ordered TlCl0.5I0.5 in Amm2, two-dimensional crystal, 3 monolayers by LDA → calculated band gap E_g 1.3 eV